First-principles data

Ag3Cu9Sn4 in Pm by PBE+D3(BJ) (remark: doubtful: it includes the strain energy of another functional's geometry) => ΔHf 0.02 eV per atom